Within r2SCAN+rVV10, Rb2PbSn2S4 (C2/m) is found to have an electron mass (along b) of 0.32 m_e, an electron mass (at 4° from the normal to the bc plane) of 0.45 m_e and an electron mass (at 4° from c) of 1.6 m_e.

C12H9InO6 (Pmc21) was studied in r2SCAN+rVV10, where its electron mass (along a) equals 4.0 m_e, its electron mass (along b) equals 5.0 m_e and its electron mass (along c) equals 7.7 m_e.

Within r2SCAN+rVV10, RbTlSnBr4 (I4mm) is found to have an electron mass (in the ab plane) of 0.18 m_e and an electron mass (along c) of 25 m_e.

Within r2SCAN+rVV10, KSc5Se8 (C2/m) is found to have an electron mass (along b) of 0.60 m_e, an electron mass (at 5° from a) of 1.3 m_e and an electron mass (at 5° from the normal to the ab plane) of 2.9 m_e.